Simulation summary

CuBC4N4 (space group P-43m) | TASK | theoretical largest energy gap near the Fermi level: 3.680 eV | theoretical energy separation between the highest filled and lowest empty states: 3.680 eV